monoclinic AlB4N5 [#8] (under an applied pressure of 12 GPa) was studied in rev-vdW-DF2, where its longest distance from Al to its first shell of neighbours equals 1.816 Å and its change in volume equals -14.69 %.
Within PBE, orthorhombic YScAl2N4 [#65] (under an applied pressure of 16 GPa) is found to have a longest distance from Al to its first shell of neighbours of 2.184 Å and a change in volume of -6.920 %.
orthorhombic GaAlO3 [#31] (biaxial ε_∥ = -0.5%, (001) plane) was studied in PBEsol, where its longest distance from Al to its first shell of neighbours equals 1.805 Å and its strain normal to the (001) plane equals -0.065 %.
Within PBE, Ga3AlP2As2 [Pmm2] is found to have a longest distance from Al to its first shell of neighbours of 2.460 Å.
Within PBEsol, CrAlB3 [Cm] (-3% biaxial strain in the (001) plane) is found to have a longest distance from Al to its first shell of neighbours of 2.509 Å and a strain normal to the (001) plane of 1.164 %.
Within PBE, orthorhombic SrAl2ZrO6 [#44] (under an applied pressure of 6 GPa) is found to have a longest distance from Al to its first shell of neighbours of 2.018 Å and a change in volume of -3.352 %.
Within rev-vdW-DF2, orthorhombic AlB2N3 [#63] (under an applied pressure of 4 GPa) is found to have a longest distance from Al to its first shell of neighbours of 1.816 Å and a change in volume of -8.271 %.
monoclinic ordered Ga0.5Al0.5As [#8] (biaxial ε_∥ = -0.8%, (100) plane) was studied in PBEsol, where its longest distance from Al to its first shell of neighbours equals 2.466 Å and its strain normal to the (100) plane equals 0.375 %.